First-principles data

formula	space group	functional	volume [Å³/atom]
Be5Rh6Ta	Immm	r2SCAN meta-GGA	12